First-principles data

PBEsol + non-self-consistent spin-orbit coupling on rescaled r2SCAN geometries gives a free-standing (100) nanofilm (thickness 1.22 nm) of PtAl (P2_13) (thickness 10 atomic layers, each face terminated by Al and Pt and cut 0.92 Å above the subsurface Al/Pt layer, ordered H adatoms on the top face only, areal density 4.2 nm⁻²) a DOS(E_F) normalised by the number of atoms in the conductor of 0.236 states/(eV atom).
harmonic transition-state theory on r2SCAN+rVV10//rev-vdW-DF2 gives the reaction N(CH3)2* → CH3NCH2* + H* on Si-terminated Mo3Si(110) precovered with 11.8 O per nm² (1.35 nm² cell) (remark: the same calculation in rev-vdW-DF2 missed its lab check on clean surfaces' barriers; the surface itself rearranges; the layer has a lower arrangement that the search missed) a 200 °C forward rate constant, log10(k/s⁻¹) of 2.9, a 300 °C forward rate constant, log10(k/s⁻¹) of 4.6 and a 400 °C forward rate constant, log10(k/s⁻¹) of 5.7.
r2SCAN+rVV10 gives 5-atom Sn cluster on clean Ge(100), p(2×2) asymmetric-dimer reconstruction (prior to any reaction with the substrate) (remark: this method missed its lab check; the flat form isn't level) a heaped or upright form energy, taken relative to the flat-lying form of 0.95 eV.
HSE06 hybrid DFT predicts that magnesium at the hafnium position complexed with the hydrogen interstitial in o-hafnia (Pca2_1) (charge 0, spin 1/2, about C1 symmetry, nucleus: Hf with 7 O at 2.02 to 2.27 Å, 2.27 Å from the atom with the most spin) (remark: this charge is never the stable one; the electron may be partly the host's own; the isotropic part lacks core polarization) has an A_iso(¹⁷⁷Hf) of -14.7 MHz and an axial part (A∥ − A_iso)/2 of the ¹⁷⁷Hf hyperfine tensor of -0.60 MHz.
r2SCAN with HSE06 band edges predicts that hafnium at the niobium position in zeta-niobium(V) oxide (dopant-favourable growth limit, (Δμ_Hf, Δμ_Nb) = (-9.21, -7.36) eV with respect to the elements) (remark: not checked against measurements) has an E_f(q = +1, E_F = E_VBM) of 0.86 eV.
rev-vdW-DF2//r2SCAN+rVV10 predicts that the reaction SiH2* → SiH* + H* (further dissociation; following SiH4 → SiH3* + H* and then SiH3* → SiH2* + H*; the grafted Si is bonded to four W of the surface) on bare W(110) (1.13 nm² cell) (remark: not checked against measurements) has a reaction energy (negative = exothermic) of -0.38 eV.
r2SCAN + T-matrix gives calcium at the silicon position in β-silicon carbide (charge state +1, 3 unpaired electrons) (remark: not checked against measurements; the defect's scattering is probably a little low; a charged defect's resonance can depend on the cell's size; leaves out scattering by the defect's spin or reorientation) a lowest frequency of resonant phonon scattering, identified from phase shifts, sharp or broad of 2.3 THz.
Measurements on Ni (Fm-3m) find a work function of 5.22 eV. LDA on rescaled PBEsol geometries gives the (701) surface of Ni (Fm-3m) (unreconstructed, vicinal to (100)) (remark: not checked against measurements) a work function φ of 5.2 eV.
r2SCAN meta-GGA predicts that tantalum disilicide (TaSi2) (P6_222) (C40-type structure, fully relaxed shear deformation in the (11-20)[0001] system) has a τ_true(γ = 1.4%) of 2.11 GPa, a τ_true(γ = 3.5%) of 5.24 GPa, a τ_true(γ = 7%) of 10.3 GPa, a τ_true(γ = 10.5%) of 15.1 GPa, a τ_true(γ = 14%) of 19.2 GPa and a τ_true(γ = 17.5%) of 22.3 GPa.
r2SCAN with a full core hole gives an O atom (neighbours Ga at 1.79 Å (which has 4 O), In at 2.16 Å (5 O), In at 2.21 Å (5 O)) in amorphous multicomponent oxide with In, Ga and Zn cations in a mole ratio of 2:2:1 (non-defective cell, melt-quench realization 5, spectrum broadened by 1 eV, photon energies calibrated using the experimental ZnO peak) (remark: not checked against measurements; a learned potential made the glass) a X-ray absorption cross-section σ at O K-edge peak 1 of 3 of 0.82 Mb, a σ_peak (O K-edge, 2nd of 3 peaks) of 1.13 Mb and a maximum cross-section of the 3rd of 3 peaks in the O K-edge absorption spectrum of 0.66 Mb.
r2SCAN+rVV10 predicts that vacancy-compensated Sc-doped Pca2₁ HfO2, Sc on 6.25% of cation sites and vacancies on 1.56% of O sites (ε = -1% (biaxial), (111) film, Hf30Sc2O63 SQS supercell, uniform P reversal along the tetragonal-mediated path) (remark: not checked against measurements) has a ferroelectric switching energy barrier of 64.4 meV per formula unit, an energy of the switched state referenced to the as-built state, dopants staying on the same sites of 4.5 meV per formula unit, a ferroelectric polarization P_s along c, half of the total reversal 2P_s of 52.1 μC cm⁻² and a spontaneous polarisation normal to the film surface, P_s,⊥ of 30.7 μC cm⁻².
ωB97M-V/SMD//B3LYP-D4 gives the aqueous cleavage of the Sn-O bond of Sn(OH)3-OGa(OH)2(H2O) (a cluster model of an oxide of In, Ga, Zn or Sn, such as IGZO or ITO) by water (neat H₂O, hydrolytic route, 3 added explicit H₂O) (remark: this method missed its lab check; the metal has fewer neighbors than in many solids, so may react far more easily than its film; the metal may hold too few waters; ωB97M-V's barriers on metals are below measured ones; forms with a further bridge, which can be much lower, were left out) a Gibbs free energy of activation ΔG‡ at 25 °C for the greatest climb from the reactants or any previously reached minimum of 54.2 kJ mol⁻¹ and a log₁₀(k_TST/s⁻¹) per bond (pure H₂O, 25 °C) of 3.3.
HSE06 ΔSCF on r2SCAN geometries predicts that a Zn atom (neighbours O at 1.91, 2.01 and 2.06 Å; H at 1.64 Å; nearest metal Zn at 2.87 Å; 1.64 Å from the defect) at an O vacancy holding one H (charge -1; as H on metal; the missing O was bonded to 2 Ga and 1 Zn; nearest metals Ga at 1.4 Å, Ga at 2.0 Å, Zn at 2.0 Å, Ga at 3.3 Å and Ga at 3.5 Å) in Ga-Zn-O in the amorphous phase (Ga:Zn at. ratio 1:1) (remark: not checked against measurements; a learned potential made the glass; metals trap two of the electrons; includes a lasting rearrangement of the glass; without the cell's charged background, about 0.2 eV higher per unit of positive charge) has an E_B(Zn 2p) − ⟨E_B(Zn 2p, defect-free film)⟩ of 0.14 eV.
HSE06 hybrid DFT gives an O atom (bonded to 2 Al at 1.72 Å with an angle of 133°; 2.8 Å from the defect's centre; 2.1 Å into the amorphous Al2O3 from the interface) at an O vacancy with added N (charge -1; 1.8 Å into the amorphous Al2O3 from the interface) in a stack of amorphous Al2O3 on amorphous InGaZnO4 (remark: one small model of the interface) a ground-state O partial charge from intrinsic atomic orbitals of -0.95 e.
LAK ΔSCF on r2SCAN geometries predicts that an O atom (neighbours Ga at 1.93 Å (which has 4 O), Zn at 1.97 Å (4 O), Zn at 1.99 Å (3 O), In at 2.16 Å (5 O); 2.54 Å from the defect) at an O vacancy (charge +2; the missing O was bonded to 1 Ga and 3 Zn; nearest metals Zn at 2.0 Å, Zn at 2.5 Å, Zn at 2.8 Å, Zn at 2.8 Å and Ga at 3.0 Å) in amorphous multicomponent oxide with In, Ga and Zn cations in a mole ratio of 1:3:6 (remark: not checked against measurements; a learned potential made the glass; includes a lasting rearrangement of the glass; without the cell's charged background, about 0.2 eV higher per unit of positive charge) has an E_B(O 1s) − ⟨E_B(O 1s, defect-free film)⟩ of 1.18 eV.
HSE06 hybrid DFT gives tellurium at the oxygen position in alpha-quartz silica (P3_221) (charge +1, spin 1/2, about C1 symmetry, nucleus: O with 2 Si at 1.59 to 1.63 Å, 3.19 Å from the atom with the most spin) a smallest-magnitude principal value of the ¹⁷O hyperfine tensor of 1.43 MHz, a ¹⁷O principal hyperfine coupling constant (middle by magnitude) of 1.66 MHz, a principal component of A(¹⁷O) with the largest absolute value of -6.19 MHz and a core-polarization contribution to the ¹⁷O isotropic hyperfine coupling constant of 1.90 MHz.
r2SCAN+rVV10 predicts that Pca2₁ Hf0.5Zr0.5O2 with 12.5% Ti on the cation sites ((001) film, equibiaxial strain 0%, one SQS realization, cell contents Hf14Zr14Ti4O64) has a mean displacement of the anions along the polar axis from the cubic fluorite positions of 0.274 Å.
RPBE//rev-vdW-DF2 gives NH2NH adsorbed on Ru(10-15) precovered with 1.8 acac per nm² (1.69 nm² cell, acac: acetylacetonate) (remark: the same calculation in rev-vdW-DF2 missed its lab check on clean surfaces) a formation energy ΔE_f with respect to gaseous NH3 and H2 of 1.22 eV.
harmonic transition-state theory on rev-vdW-DF2 predicts that the reaction chd* → cyclo[CH2CHCHCHCHCH]* + H* on Rh(111) precovered with 1.3 hfac per nm² (1.57 nm² cell, chd: 1,3-cyclohexadiene, hfac: hexafluoroacetylacetonate) (remark: this method missed its lab check on clean surfaces' barriers; may be too fast, as any rise to the separated fragments isn't counted) has a 200 °C forward rate constant, log10(k/s⁻¹) of 11.4, a 300 °C forward rate constant, log10(k/s⁻¹) of 11.8 and a 400 °C forward rate constant, log10(k/s⁻¹) of 12.0.
r2SCAN+rVV10//rev-vdW-DF2 predicts that the reaction SiH3N(CH3)2* → SiH2N(CH3)2* + H* on Ni/Si-terminated NiSi(010) (axes b < a < c) (remark: not checked against measurements) has a ΔE of reaction with adsorbates at infinite separation of -0.83 eV.
harmonic transition-state theory on rev-vdW-DF2 predicts that NH3(ads) → NH2(ads) + H(ads) on Mo(321) at a F precoverage of 10.8 nm⁻² (surface cell area 1.11 nm²) (remark: this method missed its lab check on clean surfaces' barriers; any barrier to entering the layer is left out) has a log10 of the reactive sticking coefficient at 300 °C, neglecting site blocking by the layer of -4.9.
r2SCAN+rVV10 predicts that vacancy-compensated Ba-doped Pca2₁ HfO2, Ba on 6.25% of cation sites and vacancies on 3.12% of O sites (in-plane lattice fixed to the polar phase's (111) plane at 0% biaxial strain, most stable orientation of this phase, one Hf30Ba2O62 special quasirandom structure) has a unit-cell volume per cation site of 33.73 Å^3 and a (σ_xx + σ_yy)/2 with z along the plane normal, tensile positive of -0.2 GPa.
r2SCAN+rVV10 predicts that the band of the umbrella of CH3 bonded to C (2 modes per cell) at the reacting site before the step O-AlMe(OiPr)* + H2O → O-Al(OH)(OiPr)* + CH4 (earlier: AlMe2(OiPr) monomer binds at O-H and loses Me as CH4) on amorphous InGaZnO4 surface carrying 6.9 × 10¹⁴ OH/cm² (cell area 1.2 nm²) (remark: such values missed their lab check in r2SCAN+rVV10; one small patch, and a learned potential made the glass) has a harmonic freq. (intensity-weighted avg.) of 1390 cm^-1.
r2SCAN meta-GGA predicts that nitrogen at the oxygen position complexed with tungsten at the indium position in bixbyite indium(III) oxide (global-minimum configuration found for each charge state) (remark: the pair may not be bound; not checked against measurements) has a lowest principal elastic dipole moment at charge +4 and E_F = E_v (positive sign: defect expands the lattice) of 5.9 eV, an intermediate principal component of the defect elastic dipole in charge state +4, Fermi energy at the valence-band maximum, positive for a defect that expands the host of 10.6 eV and a maximum principal elastic dipole, charge +4, E_F − E_VBM = 0 (positive for expansion) of 11.7 eV.
HSE06 ΔSCF on r2SCAN geometries predicts that a Ga atom (neighbours O at 1.82, 1.82, 1.83 and 1.84 Å; nearest metal Ga at 2.81 Å; 2.44 Å from the defect) at interstitial H (charge +1; as a hydroxyl; nearest metals Ga at 2.4 Å, Zn at 2.6 Å, Ga at 2.7 Å, Ga at 2.9 Å and Zn at 3.0 Å) in amorphous multicomponent oxide with In, Ga and Zn cations in a mole ratio of 1:3:2 (remark: not checked against measurements; a learned potential made the glass; without the cell's charged background, about 0.2 eV higher per unit of positive charge) has an E_B(Ga 2p) − ⟨E_B(Ga 2p, defect-free film)⟩ of 0.50 eV.
r2SCAN meta-GGA gives oxygen vacancy near the interface of germanium (001) with GeO2 (5.1 Å into the amorphous GeO2 from interface 2, total charge 0, reaction: Ge-Ge + H2O → Ge-OH + H-Ge) (remark: one path at one site in one model; may include a change elsewhere in the stack; the top is that of the reactants' approach, before the bond breaks; not checked against measurements) an apparent activation energy relative to the separated neutral site and gas-phase H2O of 0.05 eV.
harmonic transition-state theory on r2SCAN+rVV10//rev-vdW-DF2 predicts that the reaction Si2H6* → 2 SiH3* on Si-terminated IrSi(011) (axes b < a < c) precovered with 2.5 CH2CHCH2 per nm² (surface cell area 1.57 nm²) (remark: the same calculation in rev-vdW-DF2 missed its lab check on clean surfaces' barriers; the path may rise further; only an estimate, as no saddle converged) has a common logarithm of the rate constant of the back reaction in s⁻¹ per site, at 300 °C and unit coverages of -17.6.
PBEsol on r2SCAN+rVV10 geometries gives a short-circuited Pt(001)/BaTiO3(001)/Pt(001) capacitor with a tetragonal P4mm film (17 cation planes, terminated by BaO, fcc Pt lattice-matched to the film, abrupt interfaces, single-domain polarization, all outermost cations at the top interface substituted by La, downward polarization (away from the top)) (remark: not checked against measurements) a change in electron barrier height at the top interface relative to the stoichiometric interface of 0.39 eV.
PBE0-D3(BJ)//ωB97X-D3(BJ) gives the gas-phase protolysis Rh(hfac)(CO)2 + H2O2 → Rh(OOH)(CO)2 + Hhfac (Hhfac: hexafluoroacetylacetone (enol), hfac: hexafluoroacetylacetonate) (remark: the same calculation in ωB97M-V missed its lab check on transition metals' reaction enthalpies) an enthalpy of reaction at 298 K of 96.6 kJ mol⁻¹.
PBEsol ΔSCF on r2SCAN+rVV10 geometries predicts that an N atom (in C2H6N; bonded to 2 C, and to Ti of the surface; one of 2 alike) of the adsorbed product of the step Hf(NMe2)3* → Hf(NMe2)2* + NMe2* (earlier: Hf(NMe2)4 dissociates at its bond to NMe2) on bare anatase TiO2(101) (coverage 0.86 per nm²) (remark: its lab check passed, but had no case like this; the product may have lower forms) has a N 1s binding energy (referenced to the vacuum level of the adsorbate-free surface, calibrated to one measured line) of 403.40 eV.
r2SCAN-D4//ωB97X-D3(BJ) predicts that the gas-phase dissociative electron attachment e⁻ + Hf(SiCl3)(NMe2)3 → Hf(SiCl3)(NMe2)2⁻ + NMe2 (remark: not checked against measurements; a ground state's spin is unsure) has a thermochemical threshold at 0 K of 3.11 eV.
HSE06 on r2SCAN geometries gives a Zn atom (bonded to 4 O; 3.63 Å from the defect) at an O vacancy holding one H (charge +1; as H on metal; the missing O was bonded to 1 In and 3 Zn; nearest metals Zn at 1.8 Å, Zn at 1.8 Å, Zn at 2.0 Å, In at 2.4 Å and Ga at 3.6 Å) in amorphous In-Ga-Zn oxide (In:Ga:Zn = 1:1:4) (remark: such values missed their lab check; a learned potential made the glass) a ⁶⁷Zn NQCC (C_Q) of 16.9 MHz.